HCN adsorbed on Si-terminated CoSi2(111)
functional: detailed balance with unit sticking on optB88-vdW//rev-vdW-DF2
remark: the same calculation in rev-vdW-DF2 missed its lab check on binding energies
log10 of the desorption rate constant in s⁻¹ at 200 °C: 4.1
log10 of the desorption rate constant in s⁻¹ at 300 °C: 6.3
log10 of the desorption rate constant in s⁻¹ at 400 °C: 7.9

H2O(ads) on the mixed Sc–Si termination of ScSi(010) (unit cell edges c < a < b)
functional: detailed balance with unit sticking on rev-vdW-DF2
remark: this method missed its lab check on binding energies
log10 of the desorption rate constant in s⁻¹ at 200 °C: 6.5
log10 of the desorption rate constant in s⁻¹ at 300 °C: 8.0
log10 of the desorption rate constant in s⁻¹ at 400 °C: 8.9

SiO bound to the silicon-terminated (10-11) face of hexagonal-phase MoSi2
functional: detailed balance with unit sticking on r2SCAN+rVV10//rev-vdW-DF2
remark: the same calculation in rev-vdW-DF2 missed its lab check on binding energies
log10 of the desorption rate constant in s⁻¹ at 200 °C: -15.3
log10 of the desorption rate constant in s⁻¹ at 300 °C: -9.8
log10 of the desorption rate constant in s⁻¹ at 400 °C: -5.9

CpH adsorbed on Ir(111)
functional: detailed balance with unit sticking on optB88-vdW//rev-vdW-DF2
remark: the same calculation in rev-vdW-DF2 missed its lab check on binding energies
log10 of the desorption rate constant in s⁻¹ at 200 °C: -5.7
log10 of the desorption rate constant in s⁻¹ at 300 °C: -1.5
log10 of the desorption rate constant in s⁻¹ at 400 °C: 1.4

HF on Al/Ir-terminated IrAl(110)
functional: detailed balance with unit sticking on r2SCAN+rVV10//rev-vdW-DF2
remark: the same calculation in rev-vdW-DF2 missed its lab check on binding energies
log10 of the desorption rate constant in s⁻¹ at 200 °C: 11.5
log10 of the desorption rate constant in s⁻¹ at 300 °C: 12.0
log10 of the desorption rate constant in s⁻¹ at 400 °C: 12.3

WOF4* on W(110)
functional: detailed balance with unit sticking on r2SCAN+rVV10//rev-vdW-DF2
remark: the same calculation in rev-vdW-DF2 missed its lab check on binding energies
log10 of the desorption rate constant in s⁻¹ at 200 °C: -18.1
log10 of the desorption rate constant in s⁻¹ at 300 °C: -12.0
log10 of the desorption rate constant in s⁻¹ at 400 °C: -7.7

Cu(iPr-amd) adsorbed on Al-terminated θ-CuAl2(001), iPr-amd: N,N'-diisopropylacetamidinate
functional: detailed balance with unit sticking on r2SCAN+rVV10//rev-vdW-DF2
remark: the same calculation in rev-vdW-DF2 missed its lab check on binding energies
log10 of the desorption rate constant in s⁻¹ at 200 °C: -28.8
log10 of the desorption rate constant in s⁻¹ at 300 °C: -20.3
log10 of the desorption rate constant in s⁻¹ at 400 °C: -14.4

CH3Cl* on Rh(111)
functional: detailed balance with unit sticking on rev-vdW-DF2
remark: this method missed its lab check on binding energies
log10 of the desorption rate constant in s⁻¹ at 200 °C: 9.3
log10 of the desorption rate constant in s⁻¹ at 300 °C: 10.2
log10 of the desorption rate constant in s⁻¹ at 400 °C: 10.8